{"compound": "Cu2ZrSr", "space_group": "P4/mmm", "method": "vdW-DF2", "density of states within about 0.2 eV of the Fermi level [states/eV per atom]": 1.038, "mean Fermi velocity [10⁵ m/s]": 2.640}
{"compound": "HfZr2MoN4", "space_group": "P3m1", "method": "GGA-PBEsol", "density of states within about 0.2 eV of the Fermi level [states/eV per atom]": 0.558}
{"compound": "Ir7Os", "space_group": "Fm-3m", "method": "r2SCAN+rVV10", "density of states within about 0.2 eV of the Fermi level [states/eV per atom]": 0.813}
{"compound": "Zn2Ca", "space_group": "Imma", "method": "optB88-vdW", "density of states within about 0.2 eV of the Fermi level [states/eV per atom]": 0.547}
{"compound": "φ-In2Ag", "space_group": "I4/mcm", "system": "under 2 GPa pressure", "method": "HSE", "density of states within about 0.2 eV of the Fermi level [states/eV per atom]": 0.311}
{"compound": "AuCa2", "space_group": "Cmce", "system": "under uniaxial strain of -1% in the [100] direction", "method": "HSE", "density of states within about 0.2 eV of the Fermi level [states/eV per atom]": 0.623}
{"compound": "VTe2", "space_group": "P-3m1", "system": "cell parameters taken from SnTe2", "method": "BEEF-vdW", "density of states within about 0.2 eV of the Fermi level [states/eV per atom]": 1.705, "mean Fermi velocity [10⁵ m/s]": 1.972, "spin polarisation near the Fermi level [%]": 67.01, "largest spin moment on one atom [μB]": 2.009}
{"compound": "Ti3C2N", "space_group": "P-3m1", "system": "+1.6% uniaxial strain along [1-100]", "method": "mBEEF", "density of states within about 0.2 eV of the Fermi level [states/eV per atom]": 0.220}
{"compound": "Ba2CuNiGe6", "space_group": "Amm2", "system": "at 2 GPa", "method": "r²SCAN", "density of states within about 0.2 eV of the Fermi level [states/eV per atom]": 0.318}
{"compound": "Ba2InAl3", "space_group": "Cm", "method": "HSEsol", "density of states within about 0.2 eV of the Fermi level [states/eV per atom]": 0.084}
{"compound": "Cu3Au-type Ir3Nb", "system": "uniaxially strained by +3% along [110], zero transverse strain", "method": "DFT-LDA", "density of states within about 0.2 eV of the Fermi level [states/eV per atom]": 0.420, "mean Fermi velocity [10⁵ m/s]": 5.978, "energy relative to the unstrained cell [meV/atom]": 26.66, "uniaxial stress, positive in tension [GPa]": 18.43}
{"compound": "Sr2Cu2InSi", "space_group": "P4mm", "method": "HSEsol+SOC", "density of states within about 0.2 eV of the Fermi level [states/eV per atom]": 0.349}
{"compound": "InWTi2", "space_group": "P4/mmm", "system": "under uniaxial strain of +1% in the [110] direction", "method": "WC", "density of states within about 0.2 eV of the Fermi level [states/eV per atom]": 0.665, "mean Fermi velocity [10⁵ m/s]": 3.308}
{"compound": "PtIrNiNb", "space_group": "Pmmm", "method": "r2SCAN+rVV10", "density of states within about 0.2 eV of the Fermi level [states/eV per atom]": 0.355, "mean Fermi velocity [10⁵ m/s]": 3.692}
{"compound": "NbO-type MoN", "method": "r2SCAN+SOC", "density of states within about 0.2 eV of the Fermi level [states/eV per atom]": 0.363}
{"compound": "TiHfN2", "space_group": "R-3m", "method": "GGA-PBEsol", "density of states within about 0.2 eV of the Fermi level [states/eV per atom]": 0.387, "mean Fermi velocity [10⁵ m/s]": 6.660, "Drude plasma energy (mean over directions) [eV]": 7.280, "Drude plasma energy (in the basal plane) [eV]": 7.492, "Drude plasma energy (along c) [eV]": 6.836, "resistivity times mean free path, ρλ (mean over directions) [10⁻¹⁶ Ω m²]": 7.133}